Calculated properties

compound & space group & case & method & remark & result \\
\hline
orthorhombic Cr1 Ir1 O8 Sc2 & Cmmm & - & rSCAN & - & density of states within about 0.4 eV of the Fermi energy 0.312 states/eV per atom; spin polarization ratio near the Fermi energy 59.07 %; maximum site-projected spin moment 1.642 Bohr magnetons \\
AgInGa2 & P4/mmm & Au substituting for Ag, 1 in 8 & DFT-HSE06 & - & density of states within about 0.4 eV of the Fermi energy 0.321 states/eV per atom \\
orthorhombic Ir1 Nb2 Pd1 Si2 & Pmc21 & arsenic atom occupying a silicon lattice site (site 1 of 2), 1 in 8 & r²SCAN+SOC & - & density of states within about 0.4 eV of the Fermi energy 0.498 states/eV per atom \\
orthorhombic Fe2 Ga3 Mn1 & Cmmm & - & DFT-HSE06 & - & density of states within about 0.4 eV of the Fermi energy 0.266 states/eV per atom; maximum site-projected spin moment 3.849 Bohr magnetons \\
rhombohedral ordered Ba0.5Ca1.5Pt3Cu & R3m & - & DFT-r2SCAN & - & density of states within about 0.4 eV of the Fermi energy 0.437 states/eV per atom; polycrystalline shear modulus in the Voigt-Reuss-Hill approximation 46.52 GPa; VRH Young's modulus 123.5 GPa; ΔE_mix vs. R-3m Ca2Pt3Cu and R-3m Ba2Pt3Cu 19.42 meV/atom; Voigt-Reuss-Hill Poisson ratio ν_VRH 0.327; polycrystalline P-wave velocity 3.971 km s⁻¹ \\
tetragonal Ni9 Sb1 Zn2 & P4/mmm & phosphorus atom occupying an antimony lattice site, 1 in 4 & r²SCAN+rVV10 & - & density of states within about 0.4 eV of the Fermi energy 0.742 states/eV per atom; spin polarization ratio near the Fermi energy -46.19 %; total spin moment ms of the cell 11.95 Bohr magnetons; maximum site-projected spin moment 0.531 Bohr magnetons \\
Sn5Ge2Si5 & P3m1 & - & DFT-HSE06 & - & density of states within about 0.4 eV of the Fermi energy 0.036 states/eV per atom \\
cubic Nb1 Rh1 Ru1 Sc1 & F-43m & neutral missing ruthenium atom, 32-atom cell & GAM & - & density of states within about 0.4 eV of the Fermi energy 0.841 states/eV per atom \\
trigonal Au1 Bi1 Sn1 & P3m1 & antimony atom occupying a tin lattice site, 1 in 9 & DFT-PBEsol & - & density of states within about 0.4 eV of the Fermi energy 0.514 states/eV per atom \\
orthorhombic La2 Pt1 Rh1 Zn4 & Amm2 & - & r²SCAN+SOC & - & density of states within about 0.4 eV of the Fermi energy 0.447 states/eV per atom \\
monoclinic Ca1 Co9 Mg2 & C2/m & - & DFT-PBEsol & - & density of states within about 0.4 eV of the Fermi energy 1.189 states/eV per atom; spin polarization ratio near the Fermi energy -64.87 %; maximum site-projected spin moment 1.679 Bohr magnetons \\
monoclinic Li1 Rh4 Sn7 & C2/m & close pair & BLYP & - & density of states within about 0.4 eV of the Fermi energy 0.458 states/eV per atom \\
tetragonal Rh9 Sc2 Ta1 & P4/mmm & - & OFR2 & - & density of states within about 0.4 eV of the Fermi energy 0.898 states/eV per atom \\
Sc2ZrCo3 & P4/mmm & - & r²SCAN+rVV10 & - & density of states within about 0.4 eV of the Fermi energy 0.399 states/eV per atom; spin polarization ratio near the Fermi energy 37.61 %; maximum site-projected spin moment 1.189 Bohr magnetons \\
monoclinic ordered WHf0.5Ti0.5SiGe3 & C2 & - & DFT-r2SCAN & - & density of states within about 0.4 eV of the Fermi energy 0.326 states/eV per atom; ΔE_mix vs. C2 WTiSiGe3 and C2 WHfSiGe3 1.971 meV/atom \\
Zr2Ta3C5 & C2/m & - & DFT (LDA) & - & density of states within about 0.4 eV of the Fermi energy 0.283 states/eV per atom \\
tetragonal Al2 Co2 Cu1 & I4/mmm & neutral cobalt-on-aluminum antisite, 25-atom cell & DFT-PBEsol & - & density of states within about 0.4 eV of the Fermi energy 0.814 states/eV per atom; spin polarization ratio near the Fermi energy -53.46 %; total spin moment ms of the cell 13.6 Bohr magnetons; maximum site-projected spin moment 1.376 Bohr magnetons \\
CuInCrS4 & Imma & Fe substituting for Cu, 1 in 4 & r²SCAN+rVV10 & - & density of states within about 0.4 eV of the Fermi energy 0.382 states/eV per atom; spin polarization ratio near the Fermi energy 49.92 %; total spin moment ms of the cell 15.03 Bohr magnetons; maximum site-projected spin moment 3.622 Bohr magnetons \\
orthorhombic ordered CuSi0.5Ge0.5O3 & Pmm2 & - & LDA+U & - & density of states within about 0.4 eV of the Fermi energy 0.385 states/eV per atom \\
NbSi & P213 & V substituting for Nb, 1 in 16 & vdW-DF3-opt2 & - & density of states within about 0.4 eV of the Fermi energy 0.528 states/eV per atom \\
Nb2AlC MAX phase & - & germanium atom occupying a niobium lattice site, 1 in 16 & mBEEF & - & density of states within about 0.4 eV of the Fermi energy 0.376 states/eV per atom \\
hexagonal Ga1 Ir3 Y2 & P63/mmc & silicon atom occupying a gallium lattice site, 1 in 6 & DFT-HSE06 & - & density of states within about 0.4 eV of the Fermi energy 0.396 states/eV per atom \\
purple plague (AuAl2) & - & sodium atom occupying an aluminum lattice site, 3.12% Na & DFT-PBEsol & doubtful & density of states within about 0.4 eV of the Fermi energy 0.347 states/eV per atom \\
hexagonal In1 Pd2 Sb1 & P-6m2 & - & DFT-r2SCAN & - & density of states within about 0.4 eV of the Fermi energy 0.464 states/eV per atom \\